DFT results

MGGAC predicts that Na4InRh3Se8 in R-3m has an effective mass of electrons of 0.41 m₀. r2SCAN predicts that a (110)-oriented V3Al surface in P4/mmm (6.5 Å film) has a workfunction of 4.70 eV.